First-principles data

Q: What does HSE06 hybrid DFT give for barium scandium uranium oxide (Ba4Sc3UO12) (Im-3m)?
A: The theoretical VBM–CBM gap is 0.3 eV.

Task: estimate the r²SCAN+rVV10 shifted to the HSE06 gap result for C16H14N2O10 (P-1).
Answer: theoretical absorption onset relative to the band gap 0.19 eV

Q: What does HSE06 + SOC give for electrons in HfGeTe (P4/nmm)?
A: The thermopower at 900 K for a doping level of 1e+18 cm⁻³ is -1 μV/K, the thermopower at 900 K for a doping level of 1e+19 cm⁻³ is -1 μV/K and the thermopower at 900 K for a doping level of 1e+20 cm⁻³ is -1 μV/K.

Task: estimate the G0W0 and the Wannier-Mott model, for the lowest exciton, which may be dark or indirect result for cesium silver telluride (CsAg5Te3) (P42/mnm) (geometry optimized at the r²SCAN+rVV10 level) (remark: with the binding by the Wannier–Mott model).
Answer: theoretical opt. band gap 0.55 eV

Task: estimate the HSE06 hybrid DFT result for rubidium thorium plutonium selenide (Rb3ThPu2Se6) (C2/m).
Answer: theoretical VBM–CBM gap 0.4 eV

Q: What does r2SCAN meta-GGA give for the 193Ir Mössbauer parameters of Ba5IrAg2 intermetallic (C2/c)?
A: The iridium quadrupole splitting Δ is 0.98 mm/s, the main component V_zz of the EFG tensor at Ir is 6.22 ×10²¹ V/m² and the η_Q(Ir) is 0.35.

Task: estimate the r2SCAN meta-GGA result for Nb6MnRu (I4/mmm).
Answer: Neel temperature 494 K, mean-field ordering temperature 605 K, paramagnetic Curie temperature θ_p 333 K, bandwidth of spin-wave excitations 323 meV, maximum magnon propagation speed 74 km s⁻¹ and smallest spin wave velocity 46 km s⁻¹

Task: estimate the HSE06 + SOC result for n-type conduction in scandium indium selenide (ScInSe2) (R-3m).
Answer: thermopower at 900 K for a doping level of 1e+18 cm⁻³ 118 μV/K and thermopower at 900 K for a doping level of 1e+19 cm⁻³ -186 μV/K

Task: estimate the r²SCAN + SOC result for barium calcium rhodium oxide (BaCa2RhO5) (Immm).
Answer: MCA constant 0.062 MJ/m³ and E_MAE 0.048 meV per magnetic atom

Task: estimate the r²SCAN + SOC result for strontium bismuth iron oxide (Sr2BiFeO6) (P21/c).
Answer: Fe orbital moment for magnetization along [1 0 0.10] 0.015 μB

Task: estimate the GW (G₀W₀@r²SCAN) result for sodium copper telluride (NaCuTe) (P4/nmm).
Answer: theoretical VBM–CBM gap 1.9 eV

Q: What does r²SCAN + SOC give for calcium platinum germanide (CaPtGe2) (Immm) (remark: The undoped crystal's own electrons and holes change the coefficient by 10 μV/K or more up to 10²¹ per cm³ at 300 K, up to 10²¹ at 600 K and up to 10²¹ at 900 K, and the second set's often at heavier doping and lower temperature too. Those values, of which some even have their sign reversed, hang on the overlap, and on giving electrons and holes the same relaxation time. HSE06 gives these bands no gap)?
A: The undoped Seebeck coefficient at 300 K in the density-of-states scattering model is -9 μV/K and the undoped Seebeck coefficient at 900 K in the density-of-states scattering model is -7 μV/K.

Q: What does r2SCAN meta-GGA give for TaRh2Ir8 intermetallic (C2/m)?
A: The η_Q(Ta) is 0.05 and the η_Q(Rh) is 0.46.

Task: estimate the r2SCAN meta-GGA result for Sn3W(PO4)6 (R3) (for T = 300 K).
Answer: phonon frequency at which cumulative κ_lat reaches 90% of the total 187 cm⁻¹

Q: What does HSE06 hybrid DFT give for a H interstitial neighboring a H interstitial in rhombohedral perovskite LaAlO3?
A: The magnetic moment (q = -2) is 0 μB.

Task: estimate the r2SCAN meta-GGA result for strontium rhodium iridium germanide (Sr2Rh3IrGe4) (P-4m2).
Answer: main component V_zz of the EFG tensor at Ir 3.77 ×10²¹ V/m² and η_Q(Ir) 0.00

Q: What does r²SCAN+rVV10 give for the 197Au Mössbauer parameters of lithium lead gold selenide (LiPbAuSe2) (P2/c)?
A: The gold quadrupole splitting Δ is -5.19 mm/s, the main component V_zz of the EFG tensor at Au is -48.9 ×10²¹ V/m² and the η_Q(Au) is 0.06.

Q: What does r²SCAN with HSE06 band edges give for a substitutional W impurity at the Sb site in K3Cd2SbO6 (C2/m) (remark: further charges may be stable)?
A: The (+1/0) CTL below the CBM is 0.35 eV.

Q: What does r²SCAN + SOC give for NbCo3 intermetallic (R-3m)?
A: The MCA constant is 0.079 MJ/m³, the E_MAE is 0.0078 meV per magnetic atom, the magnetocrystalline anisotropy field μ₀H_A is 0.44 T, the κ (magnetic hardness) is 0.70 and the theoretical maximum energy product is 41 kJ/m³.

Q: What does HSE06 + SOC give for holes in ZnS (P3m1)?
A: The thermopower at 300 K for a doping level of 1e+18 cm⁻³ is 547 μV/K, the thermopower at 300 K for a doping level of 1e+19 cm⁻³ is 352 μV/K and the thermopower at 300 K for a doping level of 1e+20 cm⁻³ is 178 μV/K.

Task: estimate the HSE06 + SOC result for Sr2CaAsN (Imma).
Answer: Seebeck coefficient at zero doping and T = 600 K -312 μV/K and Seebeck coefficient at zero doping and T = 900 K -235 μV/K

Task: estimate the r²SCAN+rVV10 with HSE06 band edges result for the Al self-interstitial in gallium aluminum antimonide (GaAl2Sb3) (Cc) (defect formation energy minimized over growth conditions) (remark: further charges may be stable).
Answer: ΔH_f (E_F = E_VBM + E_g/2) 1.77 eV

Task: estimate the r2SCAN meta-GGA result for Ca4AgZn2 intermetallic (I4/mmm).
Answer: mean atomic volume 28 A^3/atom

Task: estimate the r2SCAN meta-GGA result for La4IrGa3 (Pmm2).
Answer: main component V_zz of the EFG tensor at Ir -25.9 ×10²¹ V/m², η_Q(Ir) 0.07, absolute value of eQV_zz/h at the iridium nucleus 511 MHz and maximum iridium nuclear quadrupole resonance (NQR) frequency 256 MHz

Q: What does HSE06 + SOC give for TlBa2SbO6 (Fm-3m)?
A: The ratio of electrical conductivity to relaxation time at 600 K without doping is 0.00032 ×10¹⁸ per Ω m s.

Q: What does r2SCAN meta-GGA give for MgBeSe2 (Cm)?
A: The polaron effective mass m_p* (holes) is 0.95 m_e.

Task: estimate the HSE06 + SOC result for Ag4CdGe2S7 (Cc).
Answer: undoped Seebeck coefficient at 900 K in the density-of-states scattering model -997 μV/K

Task: estimate the r2SCAN meta-GGA result for plutonium platinum hydride (PuPtH6) (R-3m).
Answer: main component V_zz of the EFG tensor at Pt 2.07 ×10²¹ V/m² and η_Q(Pt) 0.03

Q: What does r2SCAN meta-GGA give for O vacancy in amorphous ZnSnO3 (mean over sites) (remark: the same calculation in HSE06 failed its lab check; a learned potential made the glass; only 1 of 6 sites gave a value)?
A: The (0/-1) CTL above the VBM is 2.59 eV.

Task: estimate the r²SCAN+rVV10 with HSE06 band edges result for the Bi2Se3 monolayer/Ti(10-10) interface (remark: the sheet didn't stay whole; this method failed a lab check: a barrier's change between two contacts, against spectra).
Answer: n-type SBH -0.444 eV

Q: What does r2SCAN meta-GGA give for Ta2IrAu intermetallic (P4/mmm)?
A: The absolute value of eQV_zz/h at the iridium nucleus is 140 MHz, the maximum iridium nuclear quadrupole resonance (NQR) frequency is 69.9 MHz, the main component V_zz of the EFG tensor at Au is -24.5 ×10²¹ V/m², the η_Q(Au) is 0.00, the absolute value of eQV_zz/h at the gold nucleus is 324 MHz and the maximum gold nuclear quadrupole resonance (NQR) frequency is 162 MHz.

Task: estimate the r2SCAN meta-GGA result for magnesium titanium indium carbide (MgTi4InC2) (P-6m2).
Answer: mean atoms-in-molecules (AIM) charge on C -2.35 e